Within r²SCAN, Ti3NiS6 (space group P-31c) is found to have a heat of formation of -1.40 eV per atom.